GGA-PBEsol gives a (101) slab of Hf5PtZn4 in P4/mmm, no. 123 (thickness t = 9.7 Å) a surface energy γ of 2.06 J/m^2.
GGA-PBEsol gives GeNi6Zn2 in P-62m, no. 189 a DOS within ~0.4 eV of EF of 0.895 states/eV per atom.
SevenNet-l3i5 (machine-learned potential) predicts that Ba3La3O9Y in R3, no. 146 has a Debye temperature from elastic constants of 306.3 K.
HSE06 hybrid DFT gives Li substituting for Mg in RbNaMg2Bi2 in P4mm (1 in 8) (remark: doubtful: it includes the strain energy of another functional's geometry) a substitution energy of 0.40 eV.
r2SCAN meta-GGA gives a titanium-on-vanadium substitution in Hf2N3V in P-3m1, no. 164 (1 in every 4 substituted) (remark: doubtful) a DOS within ~0.4 eV of EF of 0.431 states/eV per atom.
GGA-PBEsol gives HfZn3Zr2 in P4/mmm, no. 123 an elastic tensor component C33 of 157.2 GPa, an elastic tensor component C44 of 81.97 GPa, a νH of 0.312, a longitudinal sound velocity vl (polycrystalline) of 4.681 km/s, a polycrystalline transverse sound velocity of 2.447 km/s and a Debye temperature from elastic constants of 313.0 K.
HISS predicts that Li2SO4 in Cmcm has a calculated maximum gap around the Fermi energy of 9.452 eV and a calculated energy gap between occupied and unoccupied states of 9.452 eV.
r2SCAN meta-GGA gives a (11-20) slab of I6MnSbTl in P312, no. 149 (thickness t = 7.5 Å) a net magnetization of 0.56 μB/atom.
r2SCAN meta-GGA predicts that the (110) surface of BaSr3Pd in Cmc21 (22.2 Å film) has an E_vac − EF of 2.25 eV.
GGA-PBEsol predicts that BeOsSi in I4mm, no. 107 has a conduction-band effective mass of 0.52 mₑ.
BEEF-vdW gives a neutral gold monovacancy (10-fold site) in Au7GaSb2Sn2 in I4/mmm, no. 139 (24-atom supercell, referenced to the pure elements) (remark: doubtful: it includes the strain energy of another functional's geometry) a formation enthalpy of -0.54 eV.
r2SCAN meta-GGA predicts that IrMnNbRu in F-43m, no. 216 has a compression modulus of 237 GPa.
TM gives a tin-on-indium substitution in InIr2Nb2 in P4/mbm, no. 127 (1 in every 6 substituted) (remark: doubtful: it includes the strain energy of another functional's geometry) a substitution energy of -0.11 eV.
r2SCAN meta-GGA predicts that Mn5Si3-type Si3Zr5 has a DOS within ~0.4 eV of EF of 0.466 states/eV per atom.
SCAN gives a neutral phosphorus-on-copper antisite defect in CuK2P in Cmcm, no. 63 (32-atom supercell, referenced to the pure elements) (remark: doubtful: it includes the strain energy of another functional's geometry) a formation enthalpy of 0.57 eV.
HSE06 hybrid DFT gives a (110) slab of Al5CoIr4 in P4/mmm, no. 123 (thickness t = 8.4 Å) (remark: doubtful) a largest single-site spin moment (m_max) of 1.492 Bohr magnetons.